Calculated properties

When an O atom (bonded to 2 In and 1 Ga; 3.76 Å from the defect) at interstitial H (charge -1; as a hydroxyl; nearest metals In at 2.6 Å, Zn at 2.6 Å, Ga at 2.7 Å, Ga at 2.8 Å and In at 3.0 Å) in InGaZnO4 with an amorphous structure is calculated with r2SCAN (remark: such values missed their lab check; a learned potential made the glass; metals trap two of the electrons, and in HSE06 such forms are almost never as stable as charge +1; includes a lasting rearrangement of the glass), the ¹⁷O quadrupole coupling C_Q (eQV_zz/h) is -4.97 MHz and the asymmetry parameter η of the electric field gradient tensor is 0.68.